First-principles data

TM gives orthorhombic TiNb6C2N5 (Imm2) a cell volume per atom of 11 Å^3/atom.